Computed values

Crystal, Space group, System, Method, Remark, Result, observed
trigonal Na2SrSeS, P3m1, "superlattice, 3/3 stacking", HSE06, -, ρ_calc 3.102 g cm⁻³; mean nearest-neighbor separation 2.871 angstrom; lattice parameter a 4.524 angstrom; lattice constant c 22.16 angstrom; average distance d_avg from Se to the 7 nearest atoms 2.995 angstrom; average distance d_avg from S to the 7 nearest atoms 2.928 angstrom, -
hexagonal YBiIn2O6, P-6m2, "superlattice, 2/2 stacking", LDA, -, hole effective mass (harmonic mean over directions) 1.716 mₑ, -
monoclinic Ca2Sn4Se3S3, P2/m, "superlattice, 1/1 stacking", mBJ, -, effective mass of electrons 0.28 mₑ, -
A15 Mo3Ir, -, -, rMS-RPBEl, -, formation energy -0.10 eV/atom, -
rhombohedral InBiTe2, R-3m, -, N12, -, c44 31.04 GPa; Voigt-Reuss-Hill Poisson ratio ν_VRH 0.225; v_L (polycrystal) 2.790 km s⁻¹; shear sound speed (polycrystalline) 1.662 km s⁻¹; Debye temperature Θ_D from the average sound velocity 170.3 K, -
orthorhombic IrSi, -, -, SCAN, doubtful: it includes the strain energy of another functional's geometry, formation energy -0.73 eV/atom, formation enthalpy -134 kJ/mol (298 K)
cubic Ga2RuIr, Fm-3m, -, GGA-PBEsol, -, formation energy -0.42 eV/atom, -
tetragonal DyCuOSe, P4/nmm, -, GGA-PBEsol, -, V/N 16.0 Å³/atom, -
monoclinic SrSb2, P21/m, -, HSE06, doubtful: it includes the strain energy of another functional's geometry, formation energy -0.75 eV/atom, -
USbSe, P4/nmm, -, HSE06, doubtful: it includes the strain energy of another functional's geometry, formation energy -1.33 eV/atom, -
trigonal MgZnS2, P3m1, "superlattice, 3/3 stacking", HISS, -, incompressibility 70 GPa, -
Cr2Co2AlGa, Aem2, 2 + 2 superlattice, MACE-MPA-0 (machine-learned potential), -, formation energy -0.10 eV/atom, -
BiInP2, R3m, -, r²SCAN, -, D(E) averaged from about 0.4 eV below to about 0.4 eV above E_F 0.362 states/eV per atom, -
monoclinic MgZnC3, P2/m, "superlattice, 1/1 stacking", HSE06, -, calculated band gap 1.45 eV, -
Ni4AlGaSi2Ge4, P1, 1 + 1 superlattice, r²SCAN, -, ρ_calc 6.754 g cm⁻³; mean nearest-neighbor separation 2.416 angstrom; lattice parameter a 5.604 angstrom; lattice constant b 5.610 angstrom; lattice constant c 5.998 angstrom; average distance d_avg from Al to the 10 nearest atoms 2.646 angstrom, -
CrCo2Ru, I-4m2, -, r²SCAN, -, V/N 11.2 Å³/atom, -